Calculated properties

DFT (r2SCAN) run on stannite-type Cu2ZnSnSe4 (101) surface, a half layer of Zn termination above Se finished: tensile surface stress τ averaged over in-plane directions = -0.3 N/m
DFT (r2SCAN) run on DyMn6Sn6 in P6/mmm, (10-11) surface, ending in 2 Sn over 3 Mn finished: tensile surface stress τ averaged over in-plane directions = 0.9 N/m
DFT (r2SCAN) run on SrInSn intermetallic in P63/mmc, (10-10) face, 0.5 Sr (out of 2 Sr) termination above In (out of InSn), Sn (out of InSn), 1.5 Sr (out of 2 Sr) and InSn finished: tensile surface stress τ averaged over in-plane directions = 0.9 N/m
r2SCAN+rVV10 run on InTeS (010) surface in P21/c, InTe termination above 2 S finished: tensile surface stress τ averaged over in-plane directions = 0.3 N/m
r2SCAN+rVV10 run on Ba2Bi2O2Se3 (001) surface in C2/m, a half layer of Se termination above Bi, Se and O finished: tensile surface stress τ averaged over in-plane directions = 0.1 N/m
DFT (r2SCAN) run on molybdenum phosphide (Mo3P) in I-42m, (110) face, Mo termination above 2 Mo finished: tensile surface stress τ averaged over in-plane directions = 0.2 N/m
DFT (r2SCAN) run on strontium copper silicide (SrCu2Si) in R-3m, (10-14) face, Cu termination above SrSi finished: tensile surface stress τ averaged over in-plane directions = 0.6 N/m
DFT (r2SCAN) run on CuScAs2O7 (001) surface in C2, a half layer of O termination above As finished: tensile surface stress τ averaged over in-plane directions = 1.1 N/m
DFT (r2SCAN) run on Y6Pt13Al4 in Im-3m, (211) surface, ending in Pt over Y, half a plane of Al and Y2Pt2 finished: tensile surface stress τ averaged over in-plane directions = 1.2 N/m
DFT (r2SCAN) run on titanium tantalum carbide (Ti5TaC4) in C2/m, (20-1) face, a half layer of Ti termination above Ti and 2 C finished: tensile surface stress τ averaged over in-plane directions = 0.9 N/m
DFT (r2SCAN) run on Ag2MgGeS4 (120) surface in Pmn21, AgS termination above Mg, S and S finished: tensile surface stress τ averaged over in-plane directions = 0.1 N/m
r2SCAN+rVV10 run on InSb3S6 in P21/m, (001) surface, ending in S over Sb and S finished: tensile surface stress τ averaged over in-plane directions = -0.1 N/m